DFT results

When Li2Fe3F8 (space group C2/m, monoclinic) (wavelength: 193) is calculated with HSE06 with independent particles, at long wavelengths, the static refractive index (HSE06, independent-particle approximation) is 1.46 and the zero-frequency IPA birefringence from the HSE06 band structure is 0.057.

We ran r2SCAN on LuOF (space group P21/c) and found that its incompressibility is 143 GPa.

When CaNb2O4 (space group Pbcm, orthorhombic) is calculated with PBEsol, on the structure from PBE0, the ε∞ (PBEsol) is 8.27.

When Sr3TiO5 (space group I4/mcm, tetragonal) is calculated with r2SCAN, the net magnetization is 0.00 μB per atom.

When calcite-type gallium borate (carriers: electrons) is calculated with a thermal average over PBEsol's bands (fitted to HSE06's), the m*_cond (electrons, HSE06 bands) is 0.592 m_e.

We ran r2SCANh on Ca3ZnO4 (space group P4/mmm, tetragonal) and found that its optical dielectric constant is 3.72, its lowest Γ-point optical vibrational wavenumber is -172 cm^-1 and its highest zone-centre phonon wavenumber with the longitudinal-optical (LO) correction is 677 cm^-1.

When Sr3Sc4O9 (space group R3) is calculated with MPB, on r2SCAN with the gap of HSE06, the shortest wavelength with anomalous dispersion in a waveguide is 638 nm.

We ran r2SCAN+rVV10 on Y4Ga2O9 (space group P21/c) and found that its enthalpy of formation is -3.33 eV per atom.

When Li2VF4 (space group Imma, orthorhombic) is calculated with Boltzmann equation in r2SCAN, the relative coherence contribution to the lattice thermal conductivity at 300 K (BTE, r2SCAN) is 10.19 % and the mean ratio of phonon line width to phonon frequency at 300 K (DFT-BTE, r2SCAN) is 4.43 %.

When ZnMnTi2O6 (0001) (space group R3, rhombohedral) is calculated with r2SCAN, the surface energy σ is 0.81 J/m2.

We ran r2SCAN on Ba2MoO4 (space group I4/mmm, tetragonal) and found that its cell volume per atom is 15.7 Å³ per atom.

When Lu2Pd3Ga (space group P-3m1, trigonal) is calculated with r2SCAN, the net magnetization is 0.00 μB per atom.

We ran r2SCAN+rVV10 on La2CuBi4 (space group P-4m2) and found that its cell volume per atom is 29.6 Å³ per atom.

When MgSiAsP (space group I212121) is calculated with r2SCANh, of the electrons alone, at long wavelengths, the birefringence Δn is 0.062 and the refractive index n is 2.794.

When FeVO4·H2O (space group P-1, triclinic) is calculated with r2SCAN+U, the incompressibility is 64 GPa.

We ran Boltzmann equation in r2SCAN on gamma-zinc phosphate and found that its relative coherence contribution to the lattice thermal conductivity at 300 K (BTE, r2SCAN) is 33.39 %, its anisotropy factor κ_lat(max)/κ_lat(min) at T = 300 K from the BTE with the r2SCAN meta-GGA is 1.75, its smallest principal value of the lattice thermal conductivity tensor at 300 K calculated with the r²SCAN functional is 0.93 W m-1 K-1, its mean ratio of phonon line width to phonon frequency at 300 K (DFT-BTE, r2SCAN) is 5.31 % and its average κL at 300 K (BTE, r2SCAN) is 1.31 W m-1 K-1.

We ran strained cells' stresses (r2SCAN+rVV10) on Cu2MgSnTe4 (space group I-42m, tetragonal) and found that its AMSET input longitudinal modulus is 76 GPa.

When Be2C (space group Fm-3m) is calculated with a photodiode's simulation (drift-diffusion, with HSE06's gap and AMSET on r2SCAN's bands) (remark: for evenly absorbed light, since the calculation absorbs none), the photodiode cut-off frequency is 29.80 GHz and the photodiode saturation current density is 5651.7 A/cm².

We ran r2SCAN+rVV10 on ScInS3 (space group Cmc21, orthorhombic) and found that its theoretical band-gap energy is 1.98 eV.

We ran a fit to the RPA's screening (on r2SCAN's bands) on tricalcium silicate (space group P63mc, hexagonal) and found that its range-separation parameter μ is 1.41 Å⁻¹.

We ran Meep, on r2SCAN+rVV10 on SrPtSb2 (space group Cmcm, orthorhombic) and found that its wire-grid polarisation extinction ratio for 365 nm light is 23.0 dB and its 365 nm transmittance as a wire-grid polarizer is 65 %.

We ran r2SCAN+U+rVV10 on PbCuAsO4 (space group P-1, triclinic) and found that its largest principal value of the r2SCAN+U BTE lattice thermal conductivity tensor at 300 K is 2.60 W m-1 K-1.

When SrPtIn (space group Pnma) is calculated with r2SCAN, from the Fermi surface, the mean intraband plasma frequency is 3.89 eV.

We ran G0W0 from r2SCAN on CaHf3N4 (space group P63/mmc) and found that its excited-electron lifetime at 2 eV from one-shot GW is 6.6 fs, its inelastic mean free path (IMFP) of 2 eV electrons from G₀W₀ is 4.1 nm, its inelastic mean free path (IMFP) of 5 eV electrons from G₀W₀ is 0.8 nm, its hot-hole lifetime at 2 eV (G0W0) is 4.9 fs and its inelastic scattering length of holes at 2 eV in the G0W0 approximation is 2.4 nm.

When CuPdF4 (space group P21/c) is calculated with r2SCAN, the incompressibility is 43 GPa.

When zinc oxysulfate (0 1 0) (space group P21/m, monoclinic) is calculated with r2SCAN, the surface energy σ is 0.58 J/m2.

When Cu3In3O8 (space group P21/c, monoclinic) is calculated with r2SCAN+rVV10, the enthalpy of formation is -1.34 eV per atom.

We ran r2SCAN+D4 on LaTa2SbO9 (space group Cmcm) and found that its incompressibility is 142 GPa.

When La2ZnO4 (space group Pnma) is calculated with perturbation theory (r2SCAN), the electronic contribution to the dielectric constant as entered in AMSET is 3.9.

When Ta3GaN (space group Pm-3m, cubic) is calculated with r2SCAN, the cell volume per atom is 15.0 Å³ per atom.

We ran r2SCAN on Ni5(SeO3)4Br2 (space group P-1) and found that its energy separation from the first inflection point to the first maximum is 0.5 eV.

When Cs2PdAg2 (space group R-3m) is calculated with r2SCAN, the mass density is 4.53 g cm⁻³, the energy relative to the most stable decomposition products is 24 meV per atom, the E_coh is 2.26 eV per atom and the total density of states (TDOS) at EF is 0.33 per eV per atom.